Computed values

HSE06 run on NaTlS [P3m1] finished: theoretical smallest direct gap = 2.258 eV, hole mass (harmonic mean over directions) = 0.735 m_e
PBEsol run on SbAsO4 [I41/a] finished: theoretical smallest direct gap = 2.252 eV
N12-SX run on AlS [R-3m] finished: theoretical smallest direct gap = 3.244 eV
QSGW run on Mg2GaBiO6 [R3], (10-10) biaxial strain, ε = -1.5% finished: theoretical smallest direct gap = 4.140 eV